hybrid DFT (HSE06) predicts that the (11-20) surface of Co2NiCu [R3m] (6.2 Å film) has a work function of 4.11 eV.
DFT (PBEsol) gives the (111) surface of Ti2Rh6B [Fm-3m] (4.5 Å film) a work function of 5.14 eV.
DFT (r2SCAN) predicts that the (101) surface of Y4ScS4 [I4/m] (9.1 Å film) has a work function of 2.88 eV.
SCAN+rVV10 predicts that the (1 0 0) surface of Sn2HgBi2 [P-1] (17.6 Å film) has a work function of 4.32 eV.